DFT results

Crystal & Space group & System & Functional & Remark & Result \\
\hline
monoclinic HfO$_{2}$ & P2$_{1}$/c, No. 14 & complex formed by an Al-on-Hf substitution and a N-on-O substitution (Al$_{Hf}$–N$_{O}$) & HSE06 & - & binding energy (E$_{F}$ at midgap, positive = bound) -0.32 eV; binding energy (E$_{F}$ at the CBM, positive = bound) -0.32 eV; binding energy (neutral defects, positive = bound) 1.94 eV \\
alpha-quartz SiO$_{2}$ & P3$_{2}$21, No. 154 & complex formed by a S-on-O substitution and F in an interstitial position (S$_{O}$–F$_{i}$) & HSE06 & F_i can rearrange into a lower defect & binding energy (E$_{F}$ at midgap, positive = bound) 0.45 eV; binding energy (E$_{F}$ at the CBM, positive = bound) 0.45 eV; binding energy (neutral defects, positive = bound) 2.11 eV \\
InP & - & complex formed by antisite P on the In sublattice and an In-site vacancy (P$_{In}$–V$_{In}$) & HSE06 & P_In–v_In can rearrange into a lower defect; v_In can rearrange into a lower defect & binding energy (P$_{In}^{••}$ + V$_{In}$′′ → (P$_{In}$-V$_{In}$)$^{×}$, positive = bound) 1.47 eV; binding energy (P$_{In}^{••}$ + V$_{In}$′′′ → (P$_{In}$-V$_{In}$)′, positive = bound) 1.88 eV \\
β-Si3N4 & P63/m & C on Si's site next to C on Si's site & PBE0 & C_Si–C_Si(-4) may not be converged & binding energy (C$_{Si}$′′ + C$_{Si}$′′ → (C$_{Si}$-C$_{Si}$)′′′′, positive = bound) 1.42 eV \\
alpha-Al$_{2}$O$_{3}$ & R$\bar{3}$c, No. 167 & complex formed by a N-on-O substitution and a Zn-on-Al substitution (N$_{O}$–Zn$_{Al}$) & HSE06 & N_O–Zn_Al(+4) may not be converged & binding energy (N$_{O}^{•••}$ + Zn$_{Al}^{•}$ → (N$_{O}$-Zn$_{Al}$)$^{••••}$, positive = bound) 1.67 eV \\
rhombohedral LaAlO$_{3}$ & - & complex formed by a Si-on-Al substitution and a Sr-on-La substitution (Si$_{Al}$–Sr$_{La}$) & HSE06 & - & binding energy (neutral defects, positive = bound) 5.25 eV \\
HfZrO4 & Pc & Sr on Hf's site next to Y on Hf's site, an ordered alloy & r²SCAN & - & binding energy (Sr$_{Hf}^{×}$ + Y$_{Hf}$′ → (Sr$_{Hf}$-Y$_{Hf}$)′, positive = bound) 0.18 eV; binding energy (Sr$_{Hf}$′′ + Y$_{Hf}$′ → (Sr$_{Hf}$-Y$_{Hf}$)′′′, positive = bound) -0.37 eV \\
2H-WSe$_{2}$ & - & complex formed by a Mo-on-W substitution and H in an interstitial position (Mo$_{W}$–H$_{i}$) & HSE06 & - & binding energy (E$_{F}$ at the VBM, positive = bound) 0.00 eV; binding energy (E$_{F}$ at midgap, positive = bound) 0.00 eV; binding energy (E$_{F}$ at the CBM, positive = bound) 0.25 eV; binding energy (neutral defects, positive = bound) 0.25 eV \\